Calculated properties

HSE06 on r2SCAN geometries run on low-density amorphous structure of InGaZnO₄ at 5.53 grams per cubic centimetre, In atom (bonded to 6 O at 2.06 to 2.46 Å), defect-free, quenched sample 2 (remark: such values missed their lab check, which had only other elements; a learned potential made the glass; the sign means little, as η is near 1) finished: indium-115 quadrupolar coupling C_Q = 244 MHz